Computed values

B2NP (R3m) by r2SCAN meta-GGA → orientationally averaged effective hole mass (harmonic average) 0.289 m_0
Hf4Te3Se (I4mm) by rev-vdW-DF2 (remark: doubtful: it includes the strain energy of another functional's geometry) → formation energy -0.8 eV per atom
ZrCuSi2 (P4/nmm) by DFT-LDA → formation energy -0.6 eV per atom
AlNbO4 (P2_12_12) by r2SCAN meta-GGA → orientationally averaged effective hole mass (harmonic average) 1.567 m_0
Sr2SF2 (P-3m1) by DFT (PBEsol) → mean long-wavelength refractive index 1.815, signed birefringence (n_ε − n_ω) -0.078
GeSi2 (P-3m1), +1.5% (0001) biaxial strain by r2SCAN meta-GGA → relative change in the (0001) interplanar spacing -0.520 %
RbNbO3 (P4mm), on the lattice of KNbO3 by rSCAN → calculated minimum vertical band gap 2.793 eV
In4Ga2As3Sb3 (P3m1), +0.5% uniaxial strain parallel to [1-100] by PET-OMat-S (machine-learned potential) → lowest optical-branch frequency at the BZ center (negative for an imaginary mode) 23.45 cm⁻¹
V2Co3 (I4/mmm), external pressure of 16 GPa by MS-B86bl → total magnetic moment per atom 0.4 μB per atom
CrNbWN3 (P3m1) by r2SCAN meta-GGA (remark: not the ground state; doubtful; without LO-TO splitting) → ω_max(Γ) 601 cm⁻¹
CdN6 (C2), external pressure of 10 GPa by r2SCAN meta-GGA → calculated minimum vertical band gap 1.910 eV
WMoPt2 (Pmm2) by MACE-MPA-0 (machine-learned potential) (remark: without LO-TO splitting) → ω_max(Γ) 179 cm⁻¹
Y3Rh2Ag (P4/mmm), +1.5% (001) biaxial strain by DFT (PBEsol) → cell volume per atom 21 Å³/atom
Ba2BiTaO6 (R-3) by PET-OMat-S (machine-learned potential) → cell volume per atom 16 Å³/atom
ZrTiGe2Sb2 (P4mm) by HSE06 hybrid DFT → calculated E_gap 0.0 eV
CdHg3Tl4Cl4 (I-42m) by vdW-DF3-opt1 → calculated E_gap 0.0 eV
Ga4AlAs3N2 (C2), external pressure of 8 GPa by DFT (PBEsol) → calculated minimum vertical band gap 0.962 eV
YMgAl (Imma) by r2SCAN meta-GGA → average DOS within approximately ±0.2 eV of the Fermi level 0.678 states/eV per atom, free-carrier plasma energy averaged over all directions 4.038 eV, direction-averaged ρλ 15.41 10⁻¹⁶ Ω m²
Li10N3Br (P-6m2), +2% biaxial strain parallel to (0001), zero out-of-plane strain by DFT (PBEsol) → energy relative to the unstrained structure 3.065 meV/atom, ⟨σ_∥⟩ (tension positive) 2.236 GPa
tetragonal β-Bi2O3 by DD-RSH-CAM+SOC → calculated minimum vertical band gap 3.044 eV [experimental value: band gap = 2.58 eV (β, tetragonal)]
BaLuO6Cl (P312) by DFT (PBEsol) → cell volume per atom 15 Å³/atom
Au2GeS3 (Cmc2_1) by DFT (PBEsol) → incompressibility 13 GPa
OsPdP (F-43m) by r2SCAN meta-GGA → lowest optical-branch frequency at the BZ center (negative for an imaginary mode) 216.8 cm⁻¹
TiSiO4 (I-4) by DFT-LDA → formation energy -3.2 eV per atom